Computed values

formula  space group  case  theory  remark  result
neutral Kr atom interacting with a neutral Rh atom in vacuum  -  head-on approach along the lowest potential curve found, at the stated c.m. energy  scalar-relativistic PBE0  not checked against measurements  apsis of the collision at 1000 eV 0.652 Å; apsis of the collision at 3000 eV 0.4658 Å
Cl-passivated Si(110)  -  reaction SiH2(g) + Cl* → SiH2Cl* (insertion in a surface bond) at a surface Si atom, periodic surface cell, 1.25 nm²  transition-state theory on HSE06-D3(BJ)//r²SCAN+rVV10 with a CCSD(T) cluster correction  not checked against measurements; includes the strain of a crowded layer  log10 k (s⁻¹) for barrier crossing from the adsorbed state, 400 °C 7.7; log10 k (s⁻¹) for barrier crossing from the adsorbed state, 600 °C 8.6
interstitial H in a-InGaZnO4 cooled at a rate of 270 K ps⁻¹  -  168-atom supercell, sample 6, EF at the CBM, referenced to ½H2  DFT-HSE06  a learned potential made the glass; not checked against measurements; includes a lasting rearrangement of the glass  formation energy E_f at the most favorable site for OH with two neighboring trapped electrons at charge -1 -0.41 eV
a-SiO2 slab with 4.1 surface OH per nm²  -  HfCl4 adsorbed on a full inhibitor layer of HCOOH (bound by HCOOH + OH* → CHO2* + H2O; 4.1 per nm²), simulation cell cross-section 1.45 nm²  transition-state theory on HSE06-D3(BJ)//r²SCAN+rVV10  not checked against measurements; one patch of a glass that a learned potential made; the slab has a lower form; with estimated vibrations  Arrhenius activation energy of molecular desorption at 250 °C 1.29 eV; log10 of the rate coefficient for molecular desorption in s⁻¹ at 150 °C 2.6; log10 of the rate coefficient for molecular desorption in s⁻¹ at 250 °C 5.5; log10 of the rate coefficient for molecular desorption in s⁻¹ at 350 °C 7.5
Sn8Ba3Li4  #12  r2SCAN-optimized geometry with lattice parameters b < c < a  r²SCAN + Boltzmann transport with a constant relaxation time  this method missed its lab check on Hall coefficients for a constant mean free path; a component's sign depends on the scattering that is assumed; so anisotropic that a polycrystal's value can lie far from the mean  direction-averaged ordinary low-field Hall coefficient RH at 295 K (negative for electrons) -12.6 ×10⁻¹⁰ m³/C
substitutional Pt at the Co site 0.1 Å below the Co/Si-terminated CoSi(100) surface  -  -  BEEF-vdW on rescaled rev-vdW-DF2 geometries  the same calculation in rev-vdW-DF2 missed its lab check on pure metals  seg. energy (ref. like site at depth 4.3 Å, negative favors this site) -1.37 eV
(122) twin grain boundary in monoclinic HfO2  -  -  DFT-HSE06  not checked against measurements; the cut leaves faces that lie above the crystal's plain ones  interfacial work of separation 2.05 J m⁻²
Ru(C2H8N2)(H2O)4³⁺ (aq)  -  octahedral, doublet, ligand bound by 2 amine N; ligand, in any protonation state: ethylenediamine  ωB97M-V/SMD//B3LYP-D4 with no outer waters  -  WBI(Ru–N_amine) 0.51; minimum ruthenium–water Wiberg bond index 0.29; maximum ruthenium–water bond order (Wiberg) 0.41